compound, space group, system, theory, remark, result
hexagonal Sc5Si3, P6_3/mcm, "substitutional bismuth on the scandium site (8-fold site), 10% Bi-doped", TM, -, density of states within about 0.4 eV of the Fermi energy 0.690 states/eV per atom
Au2SiSb5Se6, P1, close pair, PBEsol, -, density of states within about 0.4 eV of the Fermi energy 0.355 states/eV per atom
hexagonal CaGaSn, P6_3/mmc, -, PBEsol, -, density of states within about 0.4 eV of the Fermi energy 0.192 states/eV per atom
Ta4InC2As, P-6m2, -, r2SCAN, -, density of states within about 0.4 eV of the Fermi energy 0.361 states/eV per atom
rhombohedral PtAgCu5Al, R3m, -, r2SCAN-L, -, density of states within about 0.4 eV of the Fermi energy 0.348 states/eV per atom
monoclinic TaSi2C3, Cm, "neutral native silicon interstitial, cell size N_atoms = 36", OFR2, -, density of states within about 0.4 eV of the Fermi energy 0.190 states/eV per atom
rhombohedral Zr5C3N2, R-3m, "neutral zirconium vacancy defect (site 2 of 3), cell size N_atoms = 40", LDA, -, density of states within about 0.4 eV of the Fermi energy 0.183 states/eV per atom
Sc2BiS, R-3m, "Se substituting for S, 1 in 7", LDA, -, density of states within about 0.4 eV of the Fermi energy 0.524 states/eV per atom
tetragonal Mo3Si4, I4/mmm, -, PBEsol, -, density of states within about 0.4 eV of the Fermi energy 0.260 states/eV per atom
W2NCl8, P-1, "Br substituting for Cl (site 4 of 4), 1 in 24", LDA, -, density of states within about 0.4 eV of the Fermi energy 0.629 states/eV per atom
ScNi2Ge3, Fmmm, "Pt substituting for Ni (5-fold site), 1 in 8", BEEF-vdW, -, density of states within about 0.4 eV of the Fermi energy 0.519 states/eV per atom
Au7Ag2In2, C2/m, "neutral Au vacancy (11-fold site), 33-atom cell", LDA, -, density of states within about 0.4 eV of the Fermi energy 0.310 states/eV per atom
trigonal TiHfTaSe6, P3m1, "neutral selenium vacancy defect (site 2 of 6), cell size N_atoms = 36", rev-vdW-DF2, -, density of states within about 0.4 eV of the Fermi energy 0.468 states/eV per atom
tetragonal NiAl2, I4/mmm, -, BEEF-vdW, -, density of states within about 0.4 eV of the Fermi energy 0.387 states/eV per atom
TiPd5Sb, P4/mmm, "Pb substituting for Sb, 1 in 4", LDA, -, density of states within about 0.4 eV of the Fermi energy 0.618 states/eV per atom
cubic HfWZn4, F-43m, -, MS0, "doubtful: the average over energy may be far from the value at the Fermi level itself, and can even change the other way", density of states within about 0.4 eV of the Fermi energy 0.638 states/eV per atom
triclinic ordered PtSe1.8Te0.2, P1, -, LDA, -, density of states within about 0.4 eV of the Fermi energy 0.302 states/eV per atom
Ca2RhIn8, P4/mmm, "neutral Ca vacancy, 33-atom cell", HSE06, -, density of states within about 0.4 eV of the Fermi energy 0.347 states/eV per atom
tetragonal TaCo2Cu, P4/mmm, "substitutional scandium on the tantalum site, 1 in every 8 substituted", vdW-DF3-opt1, "doubtful: the average over energy may be far from the value at the Fermi level itself, and can even change the other way", density of states within about 0.4 eV of the Fermi energy 0.593 states/eV per atom
hexagonal Hf3V2Ge3, P6_3/mcm, -, BLYP, -, density of states within about 0.4 eV of the Fermi energy 0.639 states/eV per atom
monoclinic Ni2BiSbAsP, P2_1, -, r2SCAN, -, density of states within about 0.4 eV of the Fermi energy 0.381 states/eV per atom; Ni2BiSbAs2–Ni2BiSbP2 mixing energy (P21 endmembers as reference) 12.80 meV atom⁻¹
monoclinic WO2, P2_1/c, -, r2SCAN, -, density of states within about 0.4 eV of the Fermi energy 0.150 states/eV per atom
hexagonal YNi3Ga2, P6/mmm, "substitutional calcium on the yttrium site (6-fold site), 1 in every 6 substituted", r2SCAN+rVV10, -, density of states within about 0.4 eV of the Fermi energy 0.505 states/eV per atom
Rh4PtAl5, P4/mmm, "neutral Rh vacancy (site 1 of 2), 40-atom cell", PBEsol, -, density of states within about 0.4 eV of the Fermi energy 0.327 states/eV per atom
LaRhAl5, P4/mmm, "neutral H interstitial, 28-atom cell", r2SCAN, -, density of states within about 0.4 eV of the Fermi energy 0.284 states/eV per atom
Pd3AuBi2Sb6, R-3, "neutral Bi-on-Au antisite, 48-atom cell", r2SCAN, -, density of states within about 0.4 eV of the Fermi energy 0.399 states/eV per atom
hexagonal WN, P6_3mc, "substitutional bismuth on the tungsten site (site 2 of 2), 1 in every 16 substituted", PBEsol, -, density of states within about 0.4 eV of the Fermi energy 0.419 states/eV per atom
Y2Pt3AuAl4, P-4m2, -, r2SCAN, -, density of states within about 0.4 eV of the Fermi energy 0.539 states/eV per atom
trigonal Y6PdBi2, P31m, -, HISS, -, density of states within about 0.4 eV of the Fermi energy 0.889 states/eV per atom
Au2Cu3InSn6, P-3m1, -, r2SCAN+SOC, -, density of states within about 0.4 eV of the Fermi energy 0.385 states/eV per atom
Si8C2Sn5Ge, Amm2, -, optB88-vdW, -, density of states within about 0.4 eV of the Fermi energy 0.190 states/eV per atom
orthorhombic Cr3Au5, Cmmm, "substitutional manganese on the chromium site (next to 8 Au and 4 Cr), 1 in every 12 substituted", PBEsol, not the ground state, density of states within about 0.4 eV of the Fermi energy 0.792 states/eV per atom; spin polarization near the Fermi level 34.38 %; total spin magnetic moment of the cell 48.15 Bohr magnetons; maximum local spin moment 3.918 Bohr magnetons